DFT results

Within SevenNet-0 (machine-learned potential), a free-standing 2D crystal of Mo2 Se1 Te3 (remark: doubtful) is found to have a ΔE_mix vs. isostructural 2D MoTe2 and 2D MoSe2 of -9.586 meV per atom. A free-standing 2D crystal of Mo3 Se5 Te1 was studied in PBEsol (remark: doubtful: it includes the strain energy of another functional's geometry), where its ΔE_mix vs. isostructural 2D MoTe2 and 2D MoSe2 equals 6.737 meV per atom.